rev-vdW-DF2 predicts that Cu(111) with one Cu atom 2.1 Å below the surface replaced by H (H sits at the side of the vacancy, whose formation is included) (remark: this method missed its lab check on pure metals; metastable, as the impurity lies lower away from the site) has a substitution energy (H taken from gaseous ½ H2, Cu returned to solid Cu) of 1.19 eV and an E_seg (vs. equivalent site 4.1 Å deep, negative when this site is preferred) of -0.10 eV.

BEEF-vdW on rescaled rev-vdW-DF2 geometries gives Ir in place of one Si atom 4.9 Å below the Ni/Si-terminated NiSi(111) surface (axes b < a < c) (remark: the same calculation in rev-vdW-DF2 missed its lab check on pure metals) a substitution energy of Ir for Si relative to bulk Ir and bulk Si of 1.84 eV.

RPBE on rescaled rev-vdW-DF2 geometries gives Sc substituting for one Ru atom at a depth of 1.3 Å in Al-terminated RuAl(100) (remark: the same calculation in rev-vdW-DF2 missed its lab check on pure metals) a substitution energy of Sc for Ru relative to bulk Sc and bulk Ru of 1.07 eV and an E_seg (vs. equivalent site 4.3 Å deep, negative when this site is preferred) of 0.77 eV.

r²SCAN+rVV10 on rescaled rev-vdW-DF2 geometries predicts that the Ge_Rh defect 4.3 Å beneath the Al/Rh-terminated (110) surface of RhAl (remark: the same calculation in rev-vdW-DF2 missed its lab check on pure metals) has a substitution energy of Ge for Rh relative to bulk Ge and bulk Rh of 3.98 eV.

RPBE on rescaled rev-vdW-DF2 geometries gives W in place of one Pd atom 4.5 Å below the Pd(111) surface (remark: the same calculation in rev-vdW-DF2 missed its lab check on pure metals) a substitution energy of W for Pd relative to bulk W and bulk Pd of -1.29 eV.

RPBE on rescaled rev-vdW-DF2 geometries predicts that Cu in place of one Si atom 3.0 Å below the Si-terminated NiSi2(111) surface (remark: the same calculation in rev-vdW-DF2 missed its lab check on pure metals) has a substitution energy of Cu for Si relative to bulk Cu and bulk Si of -0.09 eV and an E_seg (vs. equivalent site 4.6 Å deep, negative when this site is preferred) of 0.11 eV.

r²SCAN+rVV10 on rescaled rev-vdW-DF2 geometries predicts that the Zn_Si defect in the topmost plane of the Si-terminated (011) surface of PtSi (b < a < c setting) (remark: the same calculation in rev-vdW-DF2 missed its lab check on pure metals) has a substitution energy of Zn for Si relative to bulk Zn and bulk Si of -0.19 eV and an E_seg (vs. equivalent site 5.1 Å deep, negative when this site is preferred) of 0.02 eV.

PBEsol on r²SCAN geometries gives amorphous Ti35Al15N50 with one Ti atom replaced by Rh (avg. over sites) (remark: not checked against measurements; a learned potential made the glass) a substitutional formation energy referenced to bulk Rh and bulk Ti of 3.11 eV.

BEEF-vdW on rescaled rev-vdW-DF2 geometries gives the Al-terminated θ-CuAl2(001) surface with one Al atom at 2.3 Å depth replaced by O (O moves off-site on relaxation) (remark: the same calculation in rev-vdW-DF2 missed its lab check on pure metals; metastable, as the impurity lies lower away from the site) an O-for-Al substitutional energy with μ(O) = E(H2O, gas) − E(H2, gas) and μ(Al) = E(solid Al) per atom of -0.34 eV and an E_seg (vs. equivalent site 4.7 Å deep, negative when this site is preferred) of 0.11 eV.

BEEF-vdW on rescaled rev-vdW-DF2 geometries gives a single F-for-W substitution in the uppermost atomic plane of W(110) (F moves off-site on relaxation) (remark: the same calculation in rev-vdW-DF2 missed its lab check on pure metals; metastable, as the impurity lies lower away from the site) a reaction energy for substituting F for W, consuming HF(g) and yielding ½ H2(g) and W(s) of 0.16 eV and an E_seg (vs. equivalent site 4.4 Å deep, negative when this site is preferred) of -4.74 eV.

r²SCAN+rVV10 on rescaled rev-vdW-DF2 geometries predicts that Si-terminated C49-TiSi2(021) with one Ti atom 4.5 Å below the surface replaced by P (axes a < c < b, P relaxes off the site) (remark: the same calculation in rev-vdW-DF2 missed its lab check on pure metals; the real surface would probably be partly covered by its own adatoms; metastable, as a structure with a displaced host atom lies over 1 eV lower) has a ΔE for host + PH3(g) → host with P in place of one Ti + 3/2 H2(g) + Ti(s) of 4.85 eV.

RPBE on rescaled rev-vdW-DF2 geometries predicts that the C_Ni defect 4.2 Å beneath the Al/Ni-terminated (110) surface of NiAl (C moves off-site on relaxation) (remark: the same calculation in rev-vdW-DF2 missed its lab check on pure metals) has a formation energy of substitutional C from gaseous CH4, yielding 2 H2(g) and ferromagnetic bulk Ni of 4.92 eV.

RPBE on rescaled rev-vdW-DF2 geometries predicts that Ge in place of one Co atom 0.7 Å below the Si-terminated CoSi2(111) surface (Ge relaxes off the site) (remark: the same calculation in rev-vdW-DF2 missed its lab check on pure metals; the thin clean slab is slightly more stable with its upper planes slid) has a reaction energy for substituting Ge for Co, consuming solid Ge and forming ferromagnetic solid Co of 1.14 eV and an E_seg (vs. equivalent site 3.8 Å deep, negative when this site is preferred) of -1.18 eV.

r²SCAN+rVV10 on rescaled rev-vdW-DF2 geometries predicts that Hf substituting for one Ti atom at a depth of 1.3 Å in Al-terminated Al3Ti(110) (remark: the same calculation in rev-vdW-DF2 missed its lab check on pure metals) has a substitution energy of Hf for Ti relative to bulk Hf and bulk Ti of 0.13 eV.

RPBE on rescaled rev-vdW-DF2 geometries predicts that N in place of one Ir atom 2.2 Å below the stepped Ir(211) surface (N relaxes off the site) (remark: the same calculation in rev-vdW-DF2 missed its lab check on pure metals; metastable, as the impurity lies over 1 eV lower away from the site) has a ΔE for host + NH3(g) → host with N in place of one Ir + 3/2 H2(g) + Ir(s) of 4.11 eV and an E_seg (vs. equivalent site 4.6 Å deep, negative when this site is preferred) of -0.64 eV.

RPBE on rescaled rev-vdW-DF2 geometries gives Br in place of one Al atom 2.5 Å below the Al/Sc-terminated Al3Sc(111) surface (remark: the same calculation in rev-vdW-DF2 missed its lab check on pure metals; metastable, as the impurity lies over 1 eV lower away from the site) a reaction energy for substituting Br for Al, consuming HBr(g) and yielding ½ H2(g) and Al(s) of 1.86 eV and an E_seg (vs. equivalent site 4.9 Å deep, negative when this site is preferred) of -0.34 eV.

r²SCAN+rVV10 on rescaled rev-vdW-DF2 geometries predicts that Mo(110) with one Mo atom 4.4 Å below the surface replaced by Pt (remark: the same calculation in rev-vdW-DF2 missed its lab check on pure metals) has a substitution energy of Pt for Mo relative to bulk Pt and bulk Mo of 0.34 eV.

PBEsol on r²SCAN geometries gives amorphous Ta2N with one Ta atom replaced by Ti (avg. over sites) (remark: not checked against measurements; a learned potential made the glass) a substitutional formation energy referenced to bulk Ti and bulk Ta of -0.94 eV.

RPBE on r²SCAN geometries predicts that amorphous Ta36Si14N50 with one Ta atom replaced by Hf (avg. over sites) (remark: not checked against measurements; a learned potential made the glass; only 1 site gave a value) has a substitutional formation energy referenced to bulk Hf and bulk Ta of -0.63 eV.

BEEF-vdW on rescaled rev-vdW-DF2 geometries predicts that the Si-terminated (112) slab of tetragonal MoSi2 with Pd substituted at one Si site 2.5 Å below the surface (remark: the same calculation in rev-vdW-DF2 missed its lab check on pure metals) has a substitution energy of Pd for Si relative to bulk Pd and bulk Si of 1.87 eV and an E_seg (vs. equivalent site 4.4 Å deep, negative when this site is preferred) of -0.48 eV.

r²SCAN+rVV10 on rescaled rev-vdW-DF2 geometries gives Ru(0001) with one Ru atom 2.1 Å below the surface replaced by Mn (remark: the same calculation in rev-vdW-DF2 missed its lab check on pure metals) an E_f(Mn_Ru) referenced to a free Mn atom and solid Ru of -3.58 eV and an E_seg (vs. equivalent site 4.2 Å deep, negative when this site is preferred) of -0.19 eV.

r²SCAN+rVV10 on rescaled rev-vdW-DF2 geometries predicts that a single Sb-for-Pt substitution in the uppermost atomic plane of Pt(111) (remark: the same calculation in rev-vdW-DF2 missed its lab check on pure metals) has a ΔE for host + SbH3(g) → host with Sb in place of one Pt + 3/2 H2(g) + Pt(s) of -3.31 eV and an E_seg (vs. equivalent site 4.6 Å deep, negative when this site is preferred) of -1.17 eV.

r²SCAN+rVV10 on rescaled rev-vdW-DF2 geometries predicts that the Ta_Co defect 2.1 Å beneath the Al/Co-terminated (110) surface of CoAl (remark: the same calculation in rev-vdW-DF2 missed its lab check on pure metals; the slab may have a lower magnetic state) has a reaction energy for substituting Ta for Co, consuming solid Ta and forming ferromagnetic solid Co of 1.39 eV.

r²SCAN+rVV10 on rescaled rev-vdW-DF2 geometries predicts that S substituting for one Co atom 4.0 Å beneath the (0001) surface of ferromagnetic Co (remark: the same calculation in rev-vdW-DF2 missed its lab check on pure metals) has a substitutional formation energy (S from H2S(g) − H2(g), Co to ferromagnetic solid Co) of 0.70 eV.

RPBE on rescaled rev-vdW-DF2 geometries predicts that the Si-on-Zr antisite defect 1.1 Å under the Si-terminated (021) face of ZrSi2 (axes c < a < b) (remark: the same calculation in rev-vdW-DF2 missed its lab check on pure metals) has a substitution energy of Si for Zr relative to bulk Si and bulk Zr of 3.29 eV.

RPBE on rescaled rev-vdW-DF2 geometries predicts that substitutional O on the Rh site 3.3 Å below the Si-terminated (011) surface of MnP-type RhSi (off-site relaxation of O, indices for a cell with b < a < c) (remark: the same calculation in rev-vdW-DF2 missed its lab check on pure metals) has an O-for-Rh substitutional energy with μ(O) = E(H2O, gas) − E(H2, gas) and μ(Rh) = E(solid Rh) per atom of 2.94 eV.

BEEF-vdW on rescaled rev-vdW-DF2 geometries predicts that substitutional Ag on one Si site 1.9 Å below the Si-terminated NbSi2(10-12) surface (remark: the same calculation in rev-vdW-DF2 missed its lab check on pure metals) has a substitution energy of Ag for Si relative to bulk Ag and bulk Si of 2.66 eV and an E_seg (vs. equivalent site 4.1 Å deep, negative when this site is preferred) of 0.02 eV.

r²SCAN+rVV10 on rescaled rev-vdW-DF2 geometries gives Ge in place of one Co atom 4.3 Å below the Co/Si-terminated CoSi(100) surface (remark: the same calculation in rev-vdW-DF2 missed its lab check on pure metals; the slab may have a lower magnetic state; the clean slab may be magnetic) a reaction energy for substituting Ge for Co, consuming solid Ge and forming ferromagnetic solid Co of 3.64 eV.

BEEF-vdW on rescaled rev-vdW-DF2 geometries predicts that the Sn_Al defect in the topmost plane of the Al-terminated (110) surface of Al3Ta (remark: the same calculation in rev-vdW-DF2 missed its lab check on pure metals) has a formation energy of substitutional Sn on the Al site (relative to bulk solid α-Sn and Al) of -0.04 eV and an E_seg (vs. equivalent site 5.3 Å deep, negative when this site is preferred) of -1.27 eV.

rev-vdW-DF2 gives the F_Si defect in the topmost plane of the Si-terminated (110) surface of Mo3Si (F moves off-site on relaxation) (remark: this method missed its lab check on pure metals) a reaction energy for substituting F for Si, consuming HF(g) and yielding ½ H2(g) and Si(s) of 1.20 eV and an E_seg (vs. equivalent site 3.2 Å deep, negative when this site is preferred) of -3.56 eV.

RPBE on rescaled rev-vdW-DF2 geometries predicts that one boron atom incorporated on the silicon sublattice of Ti5Si3 at 2.6 Å below the Si/Ti-terminated (0001) face (remark: the same calculation in rev-vdW-DF2 missed its lab check on pure metals) has a ΔE for host + BH3(g) → host with B in place of one Si + 3/2 H2(g) + Si(s) of 0.37 eV and an E_seg (vs. equivalent site 5.1 Å deep, negative when this site is preferred) of -0.03 eV.

rev-vdW-DF2 gives substitutional I on one Si site 2.7 Å below the Si-terminated IrSi(011) surface (b < a < c setting) (remark: this method missed its lab check on pure metals; a whole plane shifted sideways, so it may depend on the slab's size) a reaction energy for substituting I for Si, consuming HI(g) and yielding ½ H2(g) and Si(s) of 3.81 eV.